Calculated properties

compound, system, theory, remark, result
isolated slab with 6 metal-atom layers built from bulk ferroelectric Pca21 HfO2 in the (001) orientation, "polar axis along c, under +3% biaxial strain, 1 OH⁻ adsorbed on the positive surface and 1 H⁺ on the negative surface per 28 Å² cell", LDA on r2SCAN+rVV10 geometries, not checked against measurements, "γ_surf (mean of both faces, relative to the equally strained crystal and free H2O at 0 K) 1.31 J/m²; energy relative to the bulk monoclinic (P21/c) phase without strain and free H2O at 0 K 551.3 meV per cation; parent-crystal energy at the film's strain, referenced to the bulk monoclinic P21/c phase at zero strain 173.7 meV per cation"
free-standing (100) slab of antipolar orthorhombic (Pbca) Hf0.5Zr0.5O2 with 6 cation layers, "10.0 × 5.2 × 5.1 Å cell setting, Hf/Zr ordered in alternate layers, 2 O removed per 27 Å² of each surface and 2 F added per atom removed", r2SCAN+rVV10, not checked against measurements, "γ_surf (mean of both faces, relative to the crystal and free HF and H2O at 0 K) -1.00 J/m²; excess energy over the bulk monoclinic (P21/c) polymorph and free HF and H2O molecules at 0 K -253.9 meV per cation; bulk energy of the parent phase with respect to monoclinic P21/c bulk 21.6 meV per cation; ΔE per O → 2 F exchange vs. the bare slab (HF in, H2O out, negative if favorable) -2.676 eV; vacuum-level difference ΔE_vac between the two sides (absolute value) 0.00 eV; ΔIP vs. bare film (bulk VBM reference, mean of both surfaces) 0.13 eV"